Simulation summary

Si, F-vacancy pair (F_i–v_Si), charge -1, spin 1, about C3v symmetry, nucleus: Si with 4 Si at 2.36 to 2.37 Å, 2.36 Å from the atom with the most spin, mean of 6 alike by HSE06 => net spin on the atom (in its Voronoi cell) 0.038 electrons, net s spin on the atom (in its PAW sphere) 0.001 electrons, net p spin on the atom (in its PAW sphere) 0.007 electrons, net d spin on the atom (in its PAW sphere) 0.003 electrons